With r2SCAN+rVV10, we obtain for initially bare Ir(111), after adsorbing 1.3 O per nm² (0.76 nm² cell) (remark: from a provisional projection) a ⟨ICOHP⟩ of the O–Ir bonds of an fcc-site O adatom bonded to 3 Ir of -3.31 eV and an average ICOBI(O–Ir) (added O at fcc site, bound to 3 Ir) of 0.45.